{"compound": "V-Mo-Au compound V₁₂MoAu₃", "space_group": "Pmmm, orthorhombic", "method": "DFT (r2SCAN)", "computed bandgap [eV]": 0.00}